DFT results

Ge2SSe [P21/m, No. 11] by DFT-LDA -> hole effective mass (harmonic mean over directions) 0.454 mₑ
molybdenum nitride (MoN) [P63/mmc, No. 194], neutral molybdenum vacancy defect (site 1 of 2), under -1% of biaxial strain in the (0001) plane, 32-atom cell, Mo-rich by PET-MAD-S 1.6 (machine-learned potential) -> E_f 0.40 eV
barium strontium oxide (Ba5SrO6) [C2/m, No. 12], neutral barium vacancy defect (site 1 of 3), 24-atom cell, from the pure elements by MACE-MPA-0 (machine-learned potential) -> E_f 5.34 eV
InGaSeTe [Cm, No. 8], free-standing 2D crystal, 3 layers by optB86b-vdW -> calculated VBM–CBM gap 0.60 eV
Al2PAs [P-4m2, No. 115], (100) surface plane, 13.9 Å film by PBE+D3 (remark: doubtful: it includes the strain energy of another functional's geometry) -> specific surface energy 0.97 J/m²
rock-salt InN [Fm-3m], (001) surface, 7.1 Å film by DFT (PBE) -> mean NN distance 2.327 Å, vertical distance between the film's topmost and bottommost nuclei 4.658 Å, smallest interatomic separation 2.326 Å
intermetallic Ni2CuZn [Fm-3m, No. 225], (110) surface plane, 8.1 Å film by DFT (PBEsol) (remark: doubtful) -> electronic density of states near the Fermi level (within about 0.2 eV) 0.618 states/eV per atom
intermetallic Ag3Cu3AlSn [Pm, No. 6], palladium replacing copper (site 1 of 3), 1 in 12 by DFT (PBE) -> ΔE_sub -0.89 eV
B2 CoSi, (110) surface plane, 7.9 Å film by DFT (PBE) (remark: doubtful) -> magnetization M 0.14 μ_B/atom
MgSn, (100) film, about 11 Å thick (on the ordered crystal's own axes), with Cd for the outermost Mg by PBE+SOC (remark: doubtful) -> electronic density of states near the Fermi level (within about 0.2 eV) 0.366 states/eV per atom
HfSiO4 [F-43m, No. 216], (110) surface plane, 5.8 Å film by DFT (PBE) (remark: doubtful: it includes the strain energy of another functional's geometry) -> specific surface energy 1.51 J/m²
Ru5Rh [C2/m] by DFT (PBE) -> electronic density of states near the Fermi level (within about 0.2 eV) 1.035 states/eV per atom
hafnium zirconium niobium nitride (Hf2Zr2NbN5) [R3m, No. 160], neutral nitrogen vacancy defect (next to 3 Hf and 3 Nb), 40-atom cell, from the pure elements by DFT (r2SCAN) -> E_f 2.38 eV
Hf2TiSnO8 [P2] by DFT (r2SCAN) -> atomic volume 13.3 Å³/atom
YGe2SbTe5 [P3m1, No. 156] by rVV10 -> length of lattice vector a 4.348 Å, lattice parameter c 17.44 Å
indium scandium nitride (InScN2) [Pmmn, No. 59] by DFT (PBE) -> calculated VBM–CBM gap 1.60 eV
intermetallic Ni3Zn2Al [P4/mmm, No. 123] by DFT (PBE) -> C33 157.4 GPa, C44 112.2 GPa
magnesium cadmium mercury telluride (MgCdHg2Te4) [Pmm2, No. 25] by DFT (r2SCAN) -> calculated VBM–CBM gap 0.64 eV
rock salt YBi, (001) surface plane, 9.5 Å film by RPBE -> electronic density of states near the Fermi level (within about 0.2 eV) 0.126 states/eV per atom
Ag2In3 [P-3m1], (10-10) surface, 12.2 Å film by DFT-LDA -> electronic density of states near the Fermi level (within about 0.2 eV) 0.477 states/eV per atom
Zn2SSe [R3m, No. 160] by AM05 -> calculated largest spacing between adjacent energy levels near the Fermi level 1.660 eV, calculated HOMO-LUMO energy gap ΔE_HL 1.660 eV
SnSi2C3 [Imm2, No. 44], (100) surface plane, 8.1 Å film by DFT-LDA -> valence band maximum below the vacuum level 5.09 eV
ScB2N3 [C2/m, No. 12], (110) surface plane, 7.6 Å film by DFT-LDA (remark: doubtful: it includes the strain energy of another functional's geometry) -> specific surface energy 2.09 J/m²
rock salt NaCl, (110) surface plane, 6.0 Å film by DFT (r2SCAN) -> valence band maximum below the vacuum level 6.40 eV; vs observed: NaCl (Fm-3m): ionisation energy = 8.54 eV (photoelectric threshold)